- WMo9Ge6 (C2, monoclinic), vanadium substituting for molybdenum (6-fold site), on 1 of 18 sublattice sites: r2SCAN+rVV10+SOC (remark: doubtful: it includes the strain energy of another functional's geometry) substitution energy E_sub -0.86 eV
- Zr2AgSe4 (I41/amd), Sb substituting for Ag, 1 in 4: PET-OMat-S (machine-learned potential) substitution energy E_sub 1.92 eV